Simulation summary

compound, functional, Al Hirshfeld charge (first product) [e], interatomic distance R(N-H) of the newly created bond in the second product [Å], Mayer bond order (MBO) of the newly formed N–H bond in the second product, "q(N) (Hirshfeld, second product) [e]"
the gas-phase abstraction Al(C2H5)3 + NH2 → Al(C2H4)(C2H5)2 + NH3, ωB97X-D3(BJ), 0.48, 1.01, 1.00, -0.33